Simulation summary

We ran DFT (r2SCAN) on Ru substituting for Al at the Σ3 (111)[1-10] symmetric tilt grain boundary in CsCl-type RuAl (substituting on the most compressed Al site, one antisite atom per 0.62 nm²) (remark: not checked against measurements) and found that its ΔE_seg from a substitutional site in bulk RuAl (negative = attractive) is 0.09 eV.